compound; symmetry; case; functional; remark; net spin on all the Hf atoms [electrons]; net spin on all the O atoms [electrons]; net spin on all the Y atoms [electrons]
polar orthorhombic HfO₂; Pca2₁; Y replacing Hf next to Y replacing Hf, q = -1, S = 1/2, approximately C1 symmetry; r2SCAN on HSE06 geometries; "this charge is never the stable one; the electron may be partly the host's own"; -0.04; 1.04; 0.00